When Fe1 O3 Sr1 (C2/m, #12) is calculated with HSE06, the theoretical minimum direct energy gap is 3.82 eV.
We ran HSE06 on CsLuCdTe3 (Cmcm) and found that its theoretical minimum direct energy gap is 2.26 eV, its bandgap calculated with spin–orbit coupling (SOC) is 1.90 eV and its theoretical min. direct gap (incl. SOC) is 1.98 eV.
When As2 Pr1 (P2₁/c, #14) is calculated with GW (G0W0 from HSE06) (remark: 4f levels left out), the theoretical minimum direct energy gap is 1.18 eV, the quasiparticle weight at the valence band maximum is 0.78 and the quasiparticle residue at the bottom of the conduction band is 0.78.
When Ba1 O6 Se1 W1 (P2₁/c, #14) is calculated with HSE06, the theoretical minimum direct energy gap is 5.17 eV, the bandgap calculated with spin–orbit coupling (SOC) is 4.97 eV and the theoretical min. direct gap (incl. SOC) is 5.11 eV.